Calculated properties

S vacancy near the a-SiO2/monolayer-MoS2 interface, interface 1, 1.5 Å into the single-layer MoS2, bonded to 3 Mo | TASK (remark: one site in one model; one charge is only metastable; a nearby site is lower; a lower state of another sort isn't counted; includes a wider rearrangement of the stack; not converged with the cell's size; a broken-symmetry spin state; the same calculation in HSE06 missed its lab check) | ε(-1/-2) − E_VBM (monolayer MoS2) 2.14 eV
missing Mo atom near the interface between an amorphous HfO2 overlayer and monolayer MoS2, interface 2, 3.1 Å into the single-layer MoS2, bonded to 6 S | HSE06+D3(BJ) (remark: one site in one model; one charge is only metastable; the carrier is trapped on other atoms nearby; not converged with the cell's size; this method missed its lab check) | ε(-2/-3) − E_VBM (monolayer MoS2) 2.14 eV | (-2/-3) transition level below the conduction band minimum of monolayer MoS2 -0.02 eV | ε(-2/-3) − E_VBM, a-HfO2 3.06 eV | (-2/-3) charge transition level below the CBM of amorphous HfO2 2.49 eV